Calculated properties

[DFT (r2SCAN)] Pb5S3Te2 (I-4m2) (remark: doubtful: it includes the strain energy of another functional's geometry): ΔH_f = -0.4 eV atom⁻¹
[DFT (r2SCAN)] Pt2Te2SeS (Pm): ΔH_f = -0.4 eV atom⁻¹
[DFT-LDA] MoReO6 (P4/mnc): ΔH_f = -2.1 eV atom⁻¹
[PET-OMat-S (machine-learned potential)] GeReS2Se2 (P3m1) (remark: doubtful: it includes the strain energy of another functional's geometry): ΔH_f = -0.1 eV atom⁻¹
[DFT (PBE)] VHf4C5 (R-3m) (remark: doubtful: it includes the strain energy of another functional's geometry): ΔH_f = -0.8 eV atom⁻¹
[DFT (PBEsol)] CrLaKO4 (Cmcm), Amm2 configuration, 78% heteroatomic pairs (remark: doubtful: it includes the strain energy of another functional's geometry): ΔH_f = -2.5 eV atom⁻¹
[DFT (PBE)] LaNbO4 (Cmmm) (remark: doubtful: it includes the strain energy of another functional's geometry): ΔH_f = -2.8 eV atom⁻¹
[TPSS] ScInAl4N6 (Cm) (remark: doubtful: it includes the strain energy of another functional's geometry): ΔH_f = -1.2 eV atom⁻¹